DFT results

Q: What does r2SCAN + spin-orbit coupling give for negative charge carriers (e⁻) in TiPdBa$_2$O$_6$ in Fm-3m, no. 225 (remark: The undoped crystal's own electrons and holes change the coefficient by 10 μV/K or more up to 10¹⁸ per cm³ at 600 K and up to 10¹⁹ at 900 K, and the second set's often at heavier doping and lower temperature too. Those values hang on the gap, and on giving electrons and holes the same relaxation time. r2SCAN usually makes a gap too narrow. HSE06 gives these bands a gap of 2.05 eV)?
A: The Seebeck coefficient at room temperature and a carrier concentration of 1e+18 cm⁻³ is -617 uV/K, the Seebeck coefficient at room temperature and a carrier concentration of 1e+19 cm⁻³ is -419 uV/K, the Seebeck coefficient at room temperature and a carrier concentration of 1e+20 cm⁻³ is -221 uV/K and the Seebeck coefficient at room temperature and a carrier concentration of 1e+21 cm⁻³ is -48 uV/K.